r2SCAN+rVV10 gives the reaction RuCp2 → C10H9Ru* + H* (by C-H scission, with the H going to the surface's N; RuCp2 = bis(cyclopentadienyl)ruthenium) at a full inhibitor layer of 3-hexyne (bound by hexyne → C6H9* + ½ H2; 2.8 per nm²), less one molecule per cell, on pristine TiN(100) (1.78 nm² surface unit cell) a Bader charge of the reacting Ti atom at the transition state of 1.90 e, a Bader charge of the reacting N atom at the transition state of -1.73 e, a Bader charge of the reacting C atom at the transition state of -0.47 e and a Bader charge of the reacting H atom at the transition state of 0.35 e.
r2SCAN+rVV10 gives the etch step (*N)2TiF2 + H2O(g) → (*N)TiF2(OH) + *NH (H2O breaking the Ti-N back bond; once the site has reacted with 1 HF; Ti in place of the reacting Si atom; the site also has a dative bond to *NH2) on (0001) face of beta-Si3N4 carrying 6.0 NH2 and 6.0 NH groups per square nanometer (1.50 nm² supercell) (remark: charges from the smooth valence density) a Bader charge of the reacting Ti atom at the transition state of 2.30 e, a Bader charge of the reacting N atom at the transition state of -2.07 e, a Bader charge of the reacting O atom at the transition state of -1.26 e and a Bader charge of the reacting H atom at the transition state of 0.55 e.
r2SCAN+rVV10 gives the etch step CF4(g) → CF3 (on 1 O and 1 Ti) + F (on 1 Ti) (CF4 breaking its C-F bond) on bare anatase TiO2(001) (1.28 nm² cell) (remark: the saddle covers only a later part of the step) a Bader charge of the reacting Ti atom at the transition state of 2.33 e, a Bader charge of the reacting O atom at the transition state of -0.93 e, a Bader charge of the reacting C atom at the transition state of 2.52 e and a Bader charge of the reacting F atom at the transition state of -0.64 e.
r2SCAN+rVV10 gives the reaction Hf(NMe2)4 → Hf(NMe2)3* + NMe2* (Hf(NMe2)4 = tetrakis(dimethylamido)hafnium) at a full inhibitor layer of aniline (bound by aniline → C6H6N* + H*; 4.5 per nm²), less one molecule per cell, on bare C54-phase TiSi2(001) (1.57 nm² surface unit cell) (remark: other bonds change too; the slab has a lower form) a Bader charge of the reacting Ti atom at the transition state of 1.55 e, a Bader charge of the reacting Hf atom at the transition state of 2.35 e and a Bader charge of the reacting N atom at the transition state of -1.19 e.
r2SCAN+rVV10 predicts that the reaction HfCl4 → HfCl3* + Cl* at a full inhibitor layer of butanethiol (bound by BuSH → C4H9S* + H*; 2.5 per nm²), less one molecule per cell, on bare TiC(100) (1.21 nm² cell) has a Bader charge of the reacting Ti atom at the transition state of 1.78 e, a Bader charge of the reacting C atom at the transition state of -1.67 e, a Bader charge of the reacting Hf atom at the transition state of 2.22 e and a Bader charge of the reacting Cl atom at the transition state of -0.73 e.
r2SCAN+rVV10 predicts that the etch step Cl2(g) → Cl (on 1 O and 1 Ti) + Cl (on 1 Ti) (Cl2 breaking its Cl-Cl bond) on tetragonal SrTiO3(001) (clean, TiO2-terminated) (surface unit cell of 1.21 nm²) has a Bader charge of the reacting Ti atom at the transition state of 2.30 e and a Bader charge of the reacting O atom at the transition state of -1.23 e.